Computed values

crystal & space group & case & theory & remark & surface energy [J/m2] \\
\hline
(100) Ag2 Ge1 Mg1 O4 surface & I-4 & film thickness 12.5 Å & TM & doubtful: it includes the strain energy of another functional's geometry & 1.03 \\
(100) Ni4 Pd3 Pt1 surface & I4/mmm & film thickness 7.5 Å & r2SCAN+rVV10 & doubtful: it includes the strain energy of another functional's geometry & 2.31 \\